At the a mean-field microkinetic model on optB88-vdW//rev-vdW-DF2 (worse than guessing on published processes) level, thermal ALD of TiAl on Al-terminated γ-TiAl(110) from TiCl4, then Al(CH3)3 (doses: 10 Pa for 2 s then 100 Pa for 10 s, with 5 s purges) (remark: this model missed its lab check; saturation is unsure, as dense layers rebuild the surface; no growth of TiAl, with solid TiC favoured; that may be false, as this functional puts deposition too far uphill; not yet steady) shows a net Al growth per cycle (100 °C) of 0.00 atoms/nm², a net Ti growth per cycle (100 °C) of 0.00 atoms/nm², a net Al growth per cycle (200 °C) of 0.022 atoms/nm², a net Ti growth per cycle (200 °C) of 0.064 atoms/nm², a net Al growth per cycle (300 °C) of 0.026 atoms/nm² and a net Ti growth per cycle (300 °C) of 0.00 atoms/nm².
According to transition-state theory with Eckart tunneling on ωB97M-V//ωB97X-D3(BJ), the gas-phase reaction HfCpCl3 + Si(OH)2(OSiH3)2 → Hf(OSi(OH)(OSiH3)2)CpCl2 + HCl (second reactant: a molecular model of a geminal silanol; surface modeled: silica) (remark: not checked against measurements; overstated, as the saddle lies below the reactants) has a log10 of the rate constant in cm³ molecule⁻¹ s⁻¹ (100 °C, high-pressure limit) of -17.0, a log10 of the rate constant in cm³ molecule⁻¹ s⁻¹ (200 °C, high-pressure limit) of -17.2, a log10 of the rate constant in cm³ molecule⁻¹ s⁻¹ (300 °C, high-pressure limit) of -17.3 and a log10 of the rate constant in cm³ molecule⁻¹ s⁻¹ (400 °C, high-pressure limit) of -17.3.
According to r2SCAN+rVV10 with HSE06 band edges, an Au_In center in cubic indium monoarsenide in F-43m (remark: spin-orbit coupling matters here, and is left out; a charge may not be stable; less sure for a partly filled d or f shell; this method missed its lab check) has a transition level above valence band (0/-1) of 0.35 eV and a transition level below conduction band (0/-1) of 0.07 eV.
At the CCSD(T)//ωB97X-D3(BJ) level, the dipolar dissociation (DD) channel e⁻ + NiF₃ → F⁻ + [NiF₂]⁺ + e⁻ (gas phase) (remark: not checked against measurements) shows a thermochemical threshold energy at 0 K of 10.69 eV.